First-principles data

## gas-phase ion-pair formation e⁻ + CoCp(C2H4)2 → Co(C2H4)2⁺ + Cp⁻ + e⁻
r2SCAN-D4//ωB97X-D3(BJ) results
remark: not checked against measurements
thermochemical threshold E_th(0 K): 7.57 eV

## a-SiO₂ (4.1 OH/nm²), reaction O-[C8H11O2Si]* + MoCl5 → O-MoCl4* + [C8H11O2Si]Cl at a full inhibitor layer of trimethoxy(phenyl)silane (bound by SiPh(OMe)3 + H* → SiC8H11O2* + CH4O; 2.1 per nm²), less one molecule per cell,, supercell area of 1.45 nm²
r2SCAN+rVV10 results
remark: one patch of a glass that a learned potential made; the reference layer relaxed to a lower form; the slab has a lower form
q_B(reacting O, TS) from Bader charge analysis: -1.49 e
q_B(reacting Si, TS) from Bader charge analysis: 3.12 e
q_B(reacting Mo, TS) from Bader charge analysis: 2.17 e
q_B(reacting Cl, TS) from Bader charge analysis: -0.67 e

## solution-phase reaction H₂O + Sn(OH)₃(OSn(OH)₃) → Sn(OH)₄ + Sn(OH)₄ (solvent: water), 1 M undissociated species in pure water, implicit solvent only
LC-ωPBE-D3(BJ)/SMD//B3LYP-D4 results
remark: checked against only a few measurements
ΔG of reaction (25 °C): -11.4 kJ/mol

## In-Ga-Zn oxide (amorphous, 2:2:1 metal atomic ratio), Ga atom (bonded to 4 O; 3.91 Å from the defect) at interstitial H (charge -1; as a hydroxyl; nearest metals Zn at 2.3 Å, Ga at 2.4 Å, Ga at 2.4 Å, In at 2.8 Å and In at 2.9 Å)
LAK on r2SCAN geometries results
remark: such values missed their lab check; a learned potential made the glass; it may ionize in a larger cell; metals trap two of the electrons, and in HSE06 such forms are almost never as stable as charge +1; the sign means little, as η is near 1
NQCC C_Q for Ga-71: -7.9 MHz

## near-interface oxygen vacancy in a-Al₂O₃/a-In₃GaZn₂O₈, 1.4 Å into the amorphous Al2O3 from interface 2, total charge 0, reaction: the O vacancy + H2 → 2 H on its cations
HISS + transition-state theory with a kT/h prefactor results
remark: one path at one site in one model; not checked against measurements
log10 of the ZPE-corrected reverse rate constant in s⁻¹ at 125 °C: -17.9
log10 of the ZPE-corrected reverse rate constant in s⁻¹ at 400 °C: -5.1

## W (110), bare, reaction [C5H13O2Si]* + Mo(CO)6 → [C5H13O2Si]Mo(CO)5* + CO at a full inhibitor layer of trimethoxy(propyl)silane (bound by Si(nPr)(OMe)3 → SiC5H13O2* + CH2O* + ½ H2; 2.0 per nm²), supercell area of 1.48 nm²
r2SCAN+rVV10 results
remark: not checked against measurements; the separated products may be too high
ΔE_rxn (separated reactants → separated products): 1.23 eV

## the gas-phase dissociation NbF4Cl⁻ → NbF4 + Cl⁻
ωB97M-V//ωB97X-D3(BJ) results
remark: not checked against measurements
ΔE_diss(0 K): 2.41 eV

## am-Ga₂O₃, Ga atom (bonded to 5 O; 2.96 Å from the defect) at interstitial H (charge -1; as H on metal; nearest metals Ga at 1.6 Å, Ga at 2.4 Å, Ga at 2.6 Å, Ga at 2.9 Å and Ga at 2.9 Å)
HSE06 on r2SCAN geometries results
remark: such values missed their lab check; a learned potential made the glass; the structure isn't a minimum in HSE06; usually not the lowest form at this charge
NQCC C_Q for Ga-71: 5.8 MHz

## a free-standing (101) film of 5 cation layers cut from tetragonal (P42/nmc) ZrO2, indexed on a 3.6 × 3.6 × 5.2 Å cell, with 4 H2O taken up on each face per 45 Å² cell
r2SCAN+rVV10 results
remark: not checked against measurements
average M–OH bond length for surface OH coordinated to 3 cations: 2.37 angstrom
average Bader charge of surface OH bonded to 3 cations: -0.72 e
average bond length of surface H₂O bonded to 1 metal atom: 2.43 angstrom
average Bader charge per surface H₂O with 1 cation neighbor: -0.02 e

## amorphous InGaZnO₄ with a low mass density of 5.24 g cm⁻³, O atom (bonded to 1 In, 1 Ga and 1 Zn; 3.47 Å from the defect) at an O vacancy holding two H (charge +2; as one H on metal and a hydroxyl; the missing O was bonded to 1 In, 1 Ga and 1 Zn; nearest metals Ga at 1.6 Å, Zn at 2.0 Å, Zn at 3.0 Å, In at 3.0 Å and In at 3.6 Å)
LAK on r2SCAN geometries results
remark: such values missed their lab check; a learned potential made the glass
nuclear quadrupole coupling constant C_Q of ¹⁷O: 4.87 MHz

## 3C-CSi, Ta substitutional on Si, charge state +1
DFT-r2SCAN results
isotropic on-site force constant of Ta: 34.2 eV/Å²

## outward diffusion of H at the Mo(110) surface, 1.8 H atoms/nm², from its most stable site up to 2.15 Å deep to that on the surface, no tunneling
RPBE + harmonic transition-state theory on rescaled rev-vdW-DF2 geometries and vibrations results
remark: almost no barrier, so only a formal rate
decadic logarithm of the 200 °C rate coefficient in s⁻¹: 13.0
decadic logarithm of the 300 °C rate coefficient in s⁻¹: 13.1
decadic logarithm of the 400 °C rate coefficient in s⁻¹: 13.1